Computed values

According to r2SCAN+rVV10, the (10-13) surface of Hf2Ti3N4 (P-3m1) has a work function φ of 2.98 eV.
At the r²SCAN level, the (101) GaTa2 surface (No. 140) shows a work function φ of 4.08 eV.
According to r2SCAN+rVV10, the (010) surface of CrB-type VB (Cmcm) has a work function φ of 3.96 eV.
At the r²SCAN level, the (30-31) surface of Y3In (P63/mmc) shows a work function φ of 3.36 eV.
At the r²SCAN level, the (210) Nb4HfSb4 surface (No. 87) shows a work function φ of 4.63 eV.
At the rev-vdW-DF2 level, the (0001) Ga2Bi2Te5 surface (No. 164) shows a work function φ of 4.89 eV.
According to r²SCAN, the (110) Bi2Ti surface (No. 140) has a work function φ of 4.45 eV.
According to r²SCAN, the (21-31) surface of Ca2Pd3Cu (R-3m) has a work function φ of 3.24 eV.
According to r²SCAN, the (110) Ga2Ta3N surface (No. 213) has a work function φ of 4.24 eV.
At the r²SCAN level, the (201) Sc4PSe3 surface (No. 65) shows a work function φ of 3.07 eV.
According to r²SCAN, the (001) ordered FeGe0.5Si0.5 surface (No. 123) (spin polarisation off) has a work function φ of 4.55 eV.
According to GGA-PBEsol, the (102) orthorhombic Cr7C3 surface (spin polarisation off) has a work function φ of 4.39 eV.
At the r2SCAN+rVV10 level, the (100) surface of Zr2Pd (I4/mcm) shows a work function φ of 3.37 eV.
According to r²SCAN, the (310) surface of Sc2Mn3Ir (C2/m) has a work function φ of 3.89 eV.
At the r²SCAN level, the (011) surface of Hf3Ni7 (P-1) (no spin) shows a work function φ of 3.23 eV.
At the r²SCAN level, the (110) Ga6Pd surface (No. 63) shows a work function φ of 4.20 eV.